First-principles data

formula	symmetry	case	functional	result
TaSnSi6C4Ge4	Amm2	-	rSCAN	electronic DOS in a window of about ±0.4 eV centered on the Fermi energy 0.279 states/eV per atom
HfCo6Ge6	P6/mmm	+1.6% biaxial strain in the (10-10) plane, other dimensions held	r²SCAN	electronic DOS in a window of about ±0.4 eV centered on the Fermi energy 0.608 states/eV per atom; strain energy per atom 9.753 meV/atom; average in-plane stress (tensile positive) 7.276 GPa